According to PBEsol on rescaled r2SCAN geometries, a freestanding nanowire (growth direction [111], diameter 0.56 nm) of elemental silver (Ag) in Fm$\bar{3}$m (10 atoms per unit cell) (remark: not checked against measurements; partly reconstructed from the ideal cut) has an excess energy over the bulk crystal (0 K) of 0.920 eV/atom and an excess energy per nominal surface area (0 K) of 1.22 J/m².
According to ωB97M-V//ωB97X-D3(BJ), the gas-phase reaction HfCpCl3 + Si(OH)(OSiH3)3 → Hf(OSi(OSiH3)3)Cl3 + CpH (second reactant: a molecular model of a lone silanol; surface modeled: silica) (remark: another of the model's groups binds in the highest saddle, which may lie too low) has a Eckart tunneling factor at the highest transition state (100 °C) of 3.2, a Eckart tunneling factor at the highest transition state (200 °C) of 2, a Eckart tunneling factor at the highest transition state (300 °C) of 1.6 and a Eckart tunneling factor at the highest transition state (400 °C) of 1.4.
According to transition-state theory on r2SCAN+rVV10, (cyclopentadienyl)tris(dimethylamido)hafnium adsorbed on a full inhibitor layer of thiophene (bound by thiophene → C4H4S*; 2.5 per nm²), less one molecule per cell, on bare Ru(0001) slab (1.57 nm² supercell) (remark: not checked against measurements; with estimated vibrations) has a Arrhenius activation energy of molecular desorption (250 °C) of 1.37 eV, a log10 of the prefactor of molecular desorption in s⁻¹ (250 °C) of 23.9, a log10 of the rate constant of molecular desorption in s⁻¹ (150 °C) of 7.5, a log10 of the rate constant of molecular desorption in s⁻¹ (250 °C) of 10.7 and a log10 of the rate constant of molecular desorption in s⁻¹ (350 °C) of 12.8.
According to r2SCAN+rVV10, a 4-atom Al nanocluster on the hydroxylated α-Al$_{2}$O$_{3}$(0001) surface carrying 15.3 bridging OH per nm² (minimum-energy configuration found, non-reacted with the surface) (remark: this method missed its lab check; may include a change of the surface itself; rests on an intact structure that is metastable against reacting with the surface) has an energy to detach one atom as an isolated adatom of 1.33 eV.
According to r2SCAN + Boltzmann transport with a constant mean free path, AlGeNa in P4/nmm (r2SCAN-optimized geometry) (remark: not checked against measurements) has a transverse orbital magnetoresistance Δρ/ρ (averaged over three axes, with field times mean free path at 100 T nm) of 6.6 %, a transverse orbital magnetoresistance Δρ/ρ (averaged over three axes, with field times mean free path at 1000 T nm) of 160 %, a longitudinal orbital magnetoresistance Δρ/ρ (averaged over three axes, with field times mean free path at 100 T nm) of 1.8 % and a longitudinal orbital magnetoresistance Δρ/ρ (averaged over three axes, with field times mean free path at 1000 T nm) of 13 %.
At the DFT (r2SCAN) level, antisite N on the Ga sublattice in gallium(III) nitride (GaN) (q = 0, C3v) (remark: the structure may be metastable in r2SCAN; further local modes may be missing; may depend on the cell's size and k-points) shows a mean distance from N to 3 N neighbours (for the defect's N) of 1.551 Å and a net spin moment of 0 μB.
According to transition-state theory on r2SCAN+rVV10, one CO2 molecule in amorphous SiOC (9 at.% C, no H, modeled as Si$_{42}$C$_{10}$O$_{64}$) (one amorphous cell, at the diffusion path's bottleneck, nearest atom 2.83 Å from its center in the gas-free matrix, minimum penetrant–matrix distance C–O 2.84 Å) (remark: not checked against measurements; the glass is a bond-switching model; may hold only below about 10^3 Pa; for the intact gas, which may also react with the glass; one of the path's saddles is unconfirmed, so the barrier may be too low; uncertain by an order of magnitude or more; a real film may be far more permeable) has a log10 of the permeability in mol/(m s Pa) (that cell's, dilute gas, 25 °C) of -10.6.
At the HSE06-D3(BJ)//r2SCAN+rVV10 level, the reaction O-[C5H13O2Si]* + MoCl5 → O-MoCl4* + [C5H13O2Si]Cl at a full inhibitor layer of trimethoxy(propyl)silane (bound by Si(nPr)(OMe)3 + H* → SiC5H13O2* + CH4O; 2.0 per nm²) on a-TiO$_{2}$ with an OH site density of 4.1 sites/nm² (1.46 nm² supercell) (remark: not checked against measurements; one patch of a glass that a learned potential made) shows a reaction energy (from the separated reactants to the adsorbed products) of -1.46 eV and a reaction energy (from the separated reactants to the separated products) of -0.65 eV.
According to r2SCAN+rVV10, the 8-formula-unit SrHfO$_{3}$ perovskite supercell with 1 Nb substituted for Hf and 1 N for O (most stable configuration found, fully relaxed cell, P1 symmetry) (remark: not checked against measurements) has a share of O in the valence band edge of 0.47, a share of N in the valence band edge of 0.37, a share of Nb in the valence band edge of 0.10, a share of Hf in the valence band edge of 0.05, a share of Nb in the conduction band edge of 0.58 and a share of Hf in the conduction band edge of 0.27.
According to ωB97X-D3(BJ), gaseous AlH3(NHMe2)⁺ (doublet, cation of: (dimethylamine)trihydridoaluminium) has a Hirshfeld charge on the Al atom of 0.56 e, a least positive Hirshfeld charge on one lone H on the central Al of -0.11 e, a most positive Hirshfeld charge on one lone H on the central Al of 0.00 e, a Hirshfeld charge on the dimethylamine ligand of 0.54 e, a Hirshfeld spin population on the Al atom of 0.33 and a lowest Hirshfeld spin population on one lone H on the central Al of 0.00.
According to r2SCAN on r2SCAN+rVV10 geometries, the 180° ferroelectric domain wall parallel to (010) in the polar orthorhombic (Pca2_1) phase of Zr$_{0.986}$Si$_{0.014}$O$_{2}$ (tetragonal distortion of equal sign in both domains, polar layers at the same height, 1 random configuration, cell size 216 sites) (remark: not checked against measurements; a lower form on the path isn't counted) has a wall energy of 204 mJ/m².
At the DFT (r2SCAN) level, an In atom (neighbours O at 2.09, 2.10, 2.12, 2.18 and 2.36 Å; nearest metal Ga at 2.89 Å; 5.04 Å from the defect) at an O vacancy (charge +1; the missing O was bonded to 2 In and 1 Ga; nearest metals Ga at 1.9 Å, In at 2.0 Å, In at 2.7 Å, In at 3.3 Å and In at 3.5 Å) in amorphous In-Ga oxide (In:Ga = 2:1) (remark: not checked against measurements; a learned potential made the glass; it may ionize in a larger cell; this method's Ga and In couplings were 30 to 70% too small in two measured radicals; the isotropic part lacks core polarization; this form is never the stable one in HSE06) shows an isotropic ¹¹⁵In hyperfine coupling of 184 MHz, a principal ¹¹⁵In hyperfine value (smallest in size) of 180 MHz, a principal ¹¹⁵In hyperfine value (middle in size) of 181 MHz and a principal ¹¹⁵In hyperfine value (largest in size) of 190 MHz.